Simulation summary

BaInGaF6 (space group P3m1) was studied in DFT (r2SCAN), where its K/G equals 2.34, its longitudinal wave speed cL equals 3.68 km/s, its transverse sound velocity equals 1.92 km/s, its mean sound speed equals 2.15 km/s, its θ_Debye equals 260 K and its glass limit of κ_lat equals 0.69 W/mK.

Within DFT (r2SCAN), Al₁₀Si₂O₁₉ (space group Pm) is found to have a K/G of 1.80, a longitudinal wave speed cL of 8.49 km/s, a transverse sound velocity of 4.79 km/s, a mean sound speed of 5.33 km/s, a θ_Debye of 710 K and a glass limit of κ_lat of 2.0 W/mK.

Within DFT (r2SCAN), LaRh₂Al₂ (space group I4/mmm) is found to have a K/G of 2.89, a longitudinal wave speed cL of 4.93 km/s, a transverse sound velocity of 2.40 km/s, a mean sound speed of 2.70 km/s, a θ_Debye of 301 K and a glass limit of κ_lat of 0.76 W/mK.

Within DFT (r2SCAN), Gd₂Cu₂In (space group P4/mbm) (remark: metallic, and in good metals electrons carry most of the heat) is found to have a K/G of 2.01, a longitudinal wave speed cL of 3.81 km/s, a transverse sound velocity of 2.09 km/s, a mean sound speed of 2.33 km/s, a θ_Debye of 249 K and a glass limit of κ_lat of 0.57 W/mK.

C₁₂H₃₂N₂O₂₀P₄Sn₆ (space group P-1) was studied in r2SCAN+rVV10, where its K/G equals 1.83, its longitudinal wave speed cL equals 3.84 km/s, its transverse sound velocity equals 2.16 km/s, its mean sound speed equals 2.40 km/s, its θ_Debye equals 329 K and its glass limit of κ_lat equals 0.96 W/mK.

CaHf₂WO₈ (space group Cmmm) was studied in DFT (r2SCAN), where its K/G equals 2.21, its longitudinal wave speed cL equals 6.37 km/s, its transverse sound velocity equals 3.38 km/s, its mean sound speed equals 3.78 km/s, its θ_Debye equals 483 K and its glass limit of κ_lat equals 1.3 W/mK.

Within DFT (r2SCAN), Y₂OS (space group P4/nmm) (remark: metallic, and in good metals electrons carry most of the heat) is found to have a K/G of 1.97, a longitudinal wave speed cL of 5.63 km/s, a transverse sound velocity of 3.10 km/s, a mean sound speed of 3.45 km/s, a θ_Debye of 375 K and a glass limit of κ_lat of 0.88 W/mK.

Ba2ZnSe2F2 (space group P-4m2) was studied in DFT (r2SCAN), where its K/G equals 1.87, its longitudinal wave speed cL equals 4.08 km/s, its transverse sound velocity equals 2.28 km/s, its mean sound speed equals 2.54 km/s, its θ_Debye equals 264 K and its glass limit of κ_lat equals 0.59 W/mK.

Zr₄Zn₃ (space group P6/mmm) was studied in DFT (r2SCAN) (remark: metallic, and in good metals electrons carry most of the heat), where its K/G equals 1.98, its longitudinal wave speed cL equals 4.94 km/s, its transverse sound velocity equals 2.72 km/s, its mean sound speed equals 3.03 km/s, its θ_Debye equals 339 K and its glass limit of κ_lat equals 0.82 W/mK.

Within DFT (r2SCAN), LiHo₃Ge₂O₈F₂ (space group C2/c) is found to have a K/G of 1.64, a longitudinal wave speed cL of 5.34 km/s, a transverse sound velocity of 3.10 km/s, a mean sound speed of 3.44 km/s, a θ_Debye of 446 K and a glass limit of κ_lat of 1.2 W/mK.

Mg₃NiGa₃ (space group C2/m) was studied in DFT (r2SCAN) (remark: metallic, and in good metals electrons carry most of the heat), where its K/G equals 2.29, its longitudinal wave speed cL equals 4.83 km/s, its transverse sound velocity equals 2.54 km/s, its mean sound speed equals 2.84 km/s, its θ_Debye equals 324 K and its glass limit of κ_lat equals 0.81 W/mK.

Within DFT (r2SCAN), MgIn₂ (space group Immm) (remark: metallic, and in good metals electrons carry most of the heat) is found to have a K/G of 3.73, a longitudinal wave speed cL of 3.28 km/s, a transverse sound velocity of 1.46 km/s, a mean sound speed of 1.64 km/s, a θ_Debye of 170 K and a glass limit of κ_lat of 0.41 W/mK.

Within DFT (r2SCAN), Y2CoAl3 (space group P63/mmc) (remark: metallic, and in good metals electrons carry most of the heat) is found to have a K/G of 1.45, a longitudinal wave speed cL of 5.99 km/s, a transverse sound velocity of 3.60 km/s, a mean sound speed of 3.98 km/s, a θ_Debye of 445 K and a glass limit of κ_lat of 1.0 W/mK.

Cr2IrN (space group R3m) was studied in DFT (r2SCAN) (remark: metallic, and in good metals electrons carry most of the heat), where its K/G equals 1.49, its longitudinal wave speed cL equals 6.14 km/s, its transverse sound velocity equals 3.66 km/s, its mean sound speed equals 4.05 km/s, its θ_Debye equals 540 K and its glass limit of κ_lat equals 1.5 W/mK.

Within DFT (r2SCAN), SrRuIrP₂ (space group I-4m2) (remark: metallic, and in good metals electrons carry most of the heat) is found to have a K/G of 2.25, a longitudinal wave speed cL of 4.61 km/s, a transverse sound velocity of 2.43 km/s, a mean sound speed of 2.72 km/s, a θ_Debye of 305 K and a glass limit of κ_lat of 0.75 W/mK.

C₆H₁₀N₄O₈S₂Zn (space group P-1) was studied in r2SCAN+rVV10, where its K/G equals 2.19, its longitudinal wave speed cL equals 4.90 km/s, its transverse sound velocity equals 2.61 km/s, its mean sound speed equals 2.91 km/s, its θ_Debye equals 407 K and its glass limit of κ_lat equals 1.2 W/mK.

Within DFT (r2SCAN), Mg4RhAgAu2 (space group R-3m) (remark: metallic, and in good metals electrons carry most of the heat) is found to have a K/G of 2.78, a longitudinal wave speed cL of 4.02 km/s, a transverse sound velocity of 1.98 km/s, a mean sound speed of 2.23 km/s, a θ_Debye of 259 K and a glass limit of κ_lat of 0.68 W/mK.

Within DFT (r2SCAN), Sc5Rh4Ag (space group P4/mmm) (remark: metallic, and in good metals electrons carry most of the heat) is found to have a K/G of 2.36, a longitudinal wave speed cL of 5.32 km/s, a transverse sound velocity of 2.77 km/s, a mean sound speed of 3.10 km/s, a θ_Debye of 357 K and a glass limit of κ_lat of 0.91 W/mK.

Within DFT (r2SCAN), Er₂MnC₄ (space group P-1) (remark: metallic, and in good metals electrons carry most of the heat) is found to have a K/G of 2.05, a longitudinal wave speed cL of 5.24 km/s, a transverse sound velocity of 2.85 km/s, a mean sound speed of 3.18 km/s, a θ_Debye of 405 K and a glass limit of κ_lat of 1.1 W/mK.

CaZnSi2O6 (space group C2/c) was studied in DFT (r2SCAN), where its K/G equals 1.76, its longitudinal wave speed cL equals 6.82 km/s, its transverse sound velocity equals 3.88 km/s, its mean sound speed equals 4.31 km/s, its θ_Debye equals 553 K and its glass limit of κ_lat equals 1.5 W/mK.

Y₂Mn₂Ga₂C (space group C2/m) was studied in DFT (r2SCAN) (remark: metallic, and in good metals electrons carry most of the heat), where its K/G equals 1.37, its longitudinal wave speed cL equals 5.32 km/s, its transverse sound velocity equals 3.23 km/s, its mean sound speed equals 3.57 km/s, its θ_Debye equals 409 K and its glass limit of κ_lat equals 0.97 W/mK.

Within DFT (r2SCAN), Hf₃Mn₂In₃ (space group P-62m) (remark: metallic, and in good metals electrons carry most of the heat) is found to have a K/G of 1.91, a longitudinal wave speed cL of 3.91 km/s, a transverse sound velocity of 2.17 km/s, a mean sound speed of 2.42 km/s, a θ_Debye of 267 K and a glass limit of κ_lat of 0.63 W/mK.

K₂OsCOBr₅ (space group Pnma) was studied in r2SCAN+rVV10, where its K/G equals 2.73, its longitudinal wave speed cL equals 2.45 km/s, its transverse sound velocity equals 1.22 km/s, its mean sound speed equals 1.37 km/s, its θ_Debye equals 136 K and its glass limit of κ_lat equals 0.30 W/mK.

Within DFT (r2SCAN), TmAuIn (space group P-62m) (remark: metallic, and in good metals electrons carry most of the heat) is found to have a K/G of 2.19, a longitudinal wave speed cL of 3.61 km/s, a transverse sound velocity of 1.92 km/s, a mean sound speed of 2.15 km/s, a θ_Debye of 229 K and a glass limit of κ_lat of 0.53 W/mK.